Simulation summary

crystal	symmetry	system	method	remark	surface energy [J/m2]
FeB-type ZrGe	-	(110) surface plane, 5.1 Å slab	BEEF-vdW	doubtful: it includes the strain energy of another functional's geometry	1.44
ordered Hf$_{0.5}$Ti$_{0.5}$Ge$_2$	Amm2, #38	(010) surface plane, 3.7 Å slab	vdW-DF2	doubtful: it includes the strain energy of another functional's geometry	0.97
GeSiO4	P21/c	(001) surface, 4.7 Å film	rigid-ion Morse (force field)	-	1.69
Ca$_2$RhF$_8$ (calcium rhodium fluoride)	C2/m, #12	(001) surface plane, 8.5 Å slab	DFT (PBEsol)	-	0.43
MnGaSi (manganese gallium silicide)	I4/mmm, #139	(110) surface plane, 8.3 Å slab	hybrid DFT (HSE06)	doubtful: it includes the strain energy of another functional's geometry	0.50
SrNiAs2	Cmcm	(100) surface, 8.7 Å film	rMS-RPBEl	doubtful: it includes the strain energy of another functional's geometry	0.77
SrMg4	I4/m	(110) surface, 15.2 Å film	MACE-MPA-0 (machine-learned potential)	-	0.59
Pt3Te8	R-3	(0001) surface, 7.2 Å film	hybrid DFT (HSE06)	doubtful: it includes the strain energy of another functional's geometry	0.31
intermetallic Mg$_2$ScZn	P4mm, #99	(110) surface plane, 17.8 Å slab	r2SCAN-L	doubtful: it includes the strain energy of another functional's geometry	0.92
Sr$_3$Cd$_2$P$_4$ (strontium cadmium phosphide)	C2/m, #12	(010) surface plane, 4.3 Å slab	DFT (PBEsol)	-	0.81
intermetallic Ca$_4$Mg	I4/m, #87	(110) surface plane, 6.8 Å slab	PET-OMAD-S (machine-learned potential)	-	0.43
intermetallic Pd$_5$Ni$_4$	Immm, #71	(010) surface plane, 8.0 Å slab	PET-OMat-S (machine-learned potential)	-	1.92
TiSi2-type TiGe$_2$	-	(001) surface plane, 10.9 Å slab	DFT (PBEsol)	-	1.76
CuPtSb (copper platinum antimonide)	Cmce, #64	(001) surface plane, 9.7 Å slab	DFT-LDA	doubtful: it includes the strain energy of another functional's geometry	1.79
CaIr$_4$Si$_2$ (calcium iridium silicide)	P4$_2$/mnm, #136	(001) surface plane, 9.6 Å slab	MS-B86bl	doubtful: it includes the strain energy of another functional's geometry	2.30
intermetallic Co$_4$Pt$_3$	I4/mmm, #139	(101) surface plane, 7.9 Å slab	DFT (r2SCAN)	-	2.20